Calculations on a freestanding 1.16 nm (110) film of cubic Al2Sc (space group Fd-3m) (9-atomic-layer slab, Al termination on both surfaces, 300 K, current ∥ [1-10]) with RPBE on rescaled r²SCAN geometries (remark: not checked against measurements) yield a width-normalized ballistic conductance at ΔEF = -0.2 eV of 9.00 G₀/nm, a width-normalized ballistic conductance at ΔEF = -0.1 eV of 8.60 G₀/nm, a width-normalized ballistic conductance at ΔEF = +0.1 eV of 6.04 G₀/nm and a width-normalized ballistic conductance at ΔEF = +0.2 eV of 6.67 G₀/nm.